First-principles data

formula, case, method, remark, energy relative to F on the surface [eV]
subsurface interstitial F under the Al-terminated NiAl(100) surface, "the most weakly bound atom of an adsorbed layer of 10.6 F atoms/nm² (7 per cell), with the others left on the surface, most stable site 2.15 to 4.3 Å deep", r²SCAN+rVV10 on rescaled rev-vdW-DF2 geometries, "the same calculation in rev-vdW-DF2 missed its lab check on pure metals; reference state: metastable, as a structure with a displaced host atom lies lower", 4.61
fluorine interstitial in the subsurface region of Cu(100), "F coverage 5.1 atoms/nm² (3 per cell), most weakly bound atom at its most stable site 2.15–4.3 Å below the surface, the rest staying adsorbed", RPBE on rescaled rev-vdW-DF2 geometries, "the same calculation in rev-vdW-DF2 missed its lab check on pure metals; metastable, as a structure with another adatom moved lies lower", 2.81